Computed values

With HSE, we obtain for F6 In1 Ta1 (R-3m) a calculated least direct gap of 4.92 eV, a calculated band gap with spin-orbit coupling of 4.74 eV and a calculated least direct gap with spin-orbit coupling of 4.79 eV.
Calculations on Er1 Pd1 Tl1 (P-62m) with r²SCAN yield a colour CIELAB (L*) of 78, a colour CIELAB (a*) of -5, a colour CIELAB (b*) of 10 and a colour CIELAB (C*) of 11.
Calculations on GdCoO3 (Pnma) with HSE yield a sizes of the largest moments within atomic spheres (Gd) of 6.87 μB. Experiment gives it an ordered moment of 7 μB (for Gd).
Calculations on Ca1 F6 Ni1 Sr1 (P-31c) with r2SCAN+U yield a shear modulus of 24.9 GPa, a Young's modulus of 66.5 GPa, a Poisson ratio of 0.33, a density of 3.62 g/cm³, a hydrostatic bulk modulus of 64.3 GPa and a universal anisotropy index of 1.4.
With r²SCAN, we obtain for Al3 Cu4 La2 Zn1 (P-4m2) a resistivity times mean free path along worst axis of 19.2 ×10⁻¹⁶ Ω m².
With r2SCAN+rVV10, we obtain for LaAgSnTe3 (Cmcm) a mean electron effective mass of 0.40 m_e.
Calculations on Al1 C2 Cr4 Ga1 (P-6m2) with r²SCAN yield a calculated band gap of 0.00 eV.
Calculations on F10 Sr2 Zn3 (C2/m) with HSE yield a calculated band gap of 6.80 eV.
With r2SCAN+rVV10, we obtain for Cl6 Rb2 Th1 (P21/c) a formation energy of -2.48 eV/atom.
With HSE, we obtain for Al1 Li1 O2 (P41212) a calculated least direct gap of 6.55 eV and a calculated band gap with spin-orbit coupling of 6.55 eV.
Calculations on Ir3 Ta1 Y2 (P63/mmc) with r²SCAN yield a mean Bader basin volume (Y) of 14.3 Å³, a mean Bader basin volume (Ta) of 15.2 Å³ and a mean Bader basin volume (Ir) of 22.8 Å³.
With r2SCAN+U shifted to the HSE06 gap, we obtain for F6 Fe1 Rb2 Tl1 (P21/c) an onset of direct absorption at 1 per μm of 4.09 eV, a calculated onset above band gap of 0.06 eV, an onset of direct absorption at 10 per μm of 5.04 eV, a direct absorption at 589 nm of 0.00 per μm and an efficiency of an ideal solar cell 0.5 μm thick by direct absorption of 0.0 %.